Computed values

Formula; Symmetry; Case; Theory; Remark; Result
Rb2ScGaBr6; R-3; -; HSE06; -; heat of formation -1.72 eV/atom
YGaAl2N4; No. 25; uniaxially strained by +3.6% along [010], zero transverse strain; MACE-MPA-0+D3(BJ) (machine-learned potential); without LO-TO splitting; ω_max(Γ) 658 cm⁻¹